{"formula": "MgSn5O6", "sg": "No. 99", "xc": "MACE-MPA-0+D3(BJ) (machine-learned potential)", "lowest optical phonon frequency at Γ (imaginary shown as negative) [cm-1]": 28.23}
{"formula": "C4H5N3O2", "sg": "P1", "case": "at 4.5 GPa", "xc": "RS-DDH", "calculated bandgap [eV]": 4.01}
{"formula": "Mo3AsP2", "sg": "R32", "case": "R32 order with 42% unlike pairs", "xc": "LAK", "remark": "doubtful: it includes the strain energy of another functional's geometry", "E − E(R32 order, 67% unlike pairs) [meV atom⁻¹]": -10.36}
{"formula": "HfNbCS", "sg": "No. 156", "xc": "DFT (LDA)", "remark": "doubtful: it includes the strain energy of another functional's geometry", "formation energy per atom [eV atom⁻¹]": -1.33}